Simulation summary

At the r²SCAN+D4 level, Te2Cl (C2/m) shows a magnetic moment of 0.00 μ_B/atom.